DFT results

1. PrCdTl in P63/mmc, #194: r2SCAN meta-GGA interband imaginary permittivity ε″ at 3 eV 18, interband imaginary permittivity ε″ at 5 eV 5.8
2. Mg2Zr2C in R-3m, #166: r2SCAN meta-GGA interband imaginary permittivity ε″ at 3 eV 7.7, interband imaginary permittivity ε″ at 5 eV 6.3
3. Ca2Ir2Zn3Al in Cm, #8: r2SCAN meta-GGA interband imaginary permittivity ε″ at 3 eV 8.5, interband imaginary permittivity ε″ at 5 eV 3.9
4. Sr2Pd2Al3 in C2/m, #12: r2SCAN meta-GGA interband imaginary permittivity ε″ at 3 eV 8.3, interband imaginary permittivity ε″ at 5 eV 4.6
5. Ca2Cu3ZnP4 in P-4m2: r2SCAN meta-GGA interband imaginary permittivity ε″ at 3 eV 14, interband imaginary permittivity ε″ at 5 eV 9.4
6. RhAl5 in I4/mcm, #140: r2SCAN meta-GGA interband imaginary permittivity ε″ at 0.5 eV 31, interband imaginary permittivity ε″ at 0.75 eV 32, interband imaginary permittivity ε″ at 1 eV 36, interband imaginary permittivity ε″ at 1.25 eV 33, interband imaginary permittivity ε″ at 1.5 eV 30, interband imaginary permittivity ε″ at 2 eV 29
7. VFePd4 in Pmmm, #47: r2SCAN meta-GGA interband imaginary permittivity ε″ at 0.5 eV 79, interband imaginary permittivity ε″ at 0.75 eV 50, interband imaginary permittivity ε″ at 1 eV 39, interband imaginary permittivity ε″ at 1.25 eV 41, interband imaginary permittivity ε″ at 1.5 eV 45, interband imaginary permittivity ε″ at 2 eV 36
8. BiSc4Te2Se in P2/m, #10: r2SCAN meta-GGA interband imaginary permittivity ε″ at 0.5 eV 18, interband imaginary permittivity ε″ at 0.75 eV 19, interband imaginary permittivity ε″ at 1 eV 18, interband imaginary permittivity ε″ at 1.25 eV 12, interband imaginary permittivity ε″ at 1.5 eV 11, interband imaginary permittivity ε″ at 2 eV 7.9
9. Sr3Ir in Cmcm, #63: r²SCAN+rVV10 interband imaginary permittivity ε″ at 3 eV 7.3, interband imaginary permittivity ε″ at 5 eV 2.8
10. Ba5Ge3 in P4/ncc: r2SCAN meta-GGA interband imaginary permittivity ε″ at 3 eV 11, interband imaginary permittivity ε″ at 5 eV 5.2
11. Y4Ag3Sn in I4/mmm, #139: r2SCAN meta-GGA interband imaginary permittivity ε″ at 3 eV 10, interband imaginary permittivity ε″ at 5 eV 6.8
12. MgCuIn4 in I4/mcm, #140: r2SCAN meta-GGA interband imaginary permittivity ε″ at 0.5 eV 109, interband imaginary permittivity ε″ at 0.75 eV 67, interband imaginary permittivity ε″ at 1 eV 83, interband imaginary permittivity ε″ at 1.25 eV 69, interband imaginary permittivity ε″ at 1.5 eV 59, interband imaginary permittivity ε″ at 2 eV 28